First-principles data

pyrite FeS2 (Pa-3); RPBE; total magnetic moment per atom 0.00 Bohr magnetons per atom
CuB₂O₄ (I4̄2d, no. 122); B3LYP; total magnetic moment per atom 0.10 Bohr magnetons per atom
CdCl2-type NiI₂; r2SCAN+D3 (remark: in its own antiferromagnetic order); total magnetic moment per atom 0.00 Bohr magnetons per atom
Fe2(SeO3)3 (P63/m); RPBE (remark: in its own antiferromagnetic order); total magnetic moment per atom 0.00 Bohr magnetons per atom